Simulation summary

Q: What does rev-vdW-DF2 give for the loss of one H atom from adsorbed SiH(CH₃)₃ to the Ru(0001) surface, leaving Si(CH₃)₃* and H*, at a silicon precoverage of 11.8 atoms per nm² (simulation cell of 1.02 nm² in the surface plane) (remark: this method missed its lab check on clean surfaces' barriers; the surface itself rearranges; counts from the reactant's rearranged layer; the clean surface's value is doubtful)?
A: The energy of the transition state less that on the clean surface, both relative to the gas is 0.05 eV.